rhombohedral Cd7STe6 (R-3m) by DFT-PBEsol (remark: doubtful) => density of states within about 0.4 eV of the Fermi level 0.384 states/eV per atom
trigonal Ti2Hf2SSe7 (P3m1), +2% isotropic strain within the (0001) plane by rVV10 => volume 24.4 Å³/atom
tetragonal Pt3PdNb2Ti6 (I4mm) by PBEsol+DMFT => computed band gap 0.00 eV
tetragonal Rh2MoMg (P4/mmm) by DFT-PBEsol => bulk modulus 180 GPa
rhombohedral Ta2B (R3m), same cell size and shape as Zr2B by DFT-r2SCAN => computed band gap 0.00 eV [lab value: unstrained Ta2B (C16 (Al2Cu type), I4/mcm): band gap 0 eV (a metal, no gap)]
hexagonal NiLaSb (P6_3/mmc) by DFT-r2SCAN => formation energy -0.97 eV/atom
Ruddlesden-Popper TiSr2O4 (I4/mmm), +0.5% isotropic strain within the (110) plane by DSH => computed smallest direct gap 4.924 eV
Mg3Pd4Zn2 (P-3m1) by DFT-r2SCAN => resistivity from phonons at 300 K (in the basal plane) 7.891 μΩ cm, resistivity from phonons at 300 K (along c) 12.87 μΩ cm, electron-phonon coupling constant λ 0.281, electrons' mean free path at 300 K 17.12 nm
Cs2RbKS2 (P-4m2) by DFT-PBEsol => bulk modulus 17 GPa
trigonal Al2InGaO6 (P-3m1), same cell size and shape as ScInAl2O6 by DFT-HSE06 => mean distance to the nearest neighbour 1.932 Å, mean distance from the Ga site to its 6 nearest neighbours 2.088 Å
trigonal Sn2Cd2CaSr (P3m1) by DFT-r2SCAN => formation energy -0.61 eV/atom
rhombohedral AlLuY2S6 (R3) by r²SCAN+D3(BJ) => hole mass (harmonic mean over directions) 0.567 m_e
rhombohedral ZnCaBr2 (R-3m) by WC (remark: without LO-TO splitting) => highest zone-center phonon 257 cm-1
orthorhombic AlGaScN3 (Imm2), at 7.5 GPa by DFT-r2SCAN (remark: without LO-TO splitting) => highest zone-center phonon 677 cm-1
La2CuGe (Fm-3m) by mBEEF => density of states within about 0.2 eV of the Fermi level 0.904 states/eV per atom, mean Fermi velocity 2.704 10⁵ m/s
hexagonal Al2Ag3Cd3 (P-62m) by PET-OMAD-S (machine-learned potential) (remark: without LO-TO splitting) => highest zone-center phonon 264 cm-1
triclinic BiLi2RbBrCl5 (P1) by DFT-r2SCAN => static dielectric constant 9.6
hexagonal ZrSi2 (P6_422), same cell size and shape as TaSi2 by MS-PBEl => density of states within about 0.2 eV of the Fermi level 0.409 states/eV per atom
orthorhombic V3ZrC4 (Pmm2), same cell size and shape as TiV3C4 by DFT-r2SCAN => lowest optical phonon at the zone centre (negative if imaginary) 107.4 cm⁻¹
tetragonal WO3 (P-42_1m) by DFT-r2SCAN => lowest optical phonon at the zone centre (negative if imaginary) -54.18 cm⁻¹
trigonal TiZr2S2Se4 (P3m1) by rVV10 => lowest optical phonon at the zone centre (negative if imaginary) 21.84 cm⁻¹
monoclinic TlGaMgSe2Te2 (C2) by r²SCANh => computed band gap 1.30 eV
tetragonal ZnCdMg2Se4 (P-42m) by DFT-r2SCAN => static dielectric constant 8.1
monoclinic AlIn2PAs2 (Cm) by M06-SX => computed band gap 1.64 eV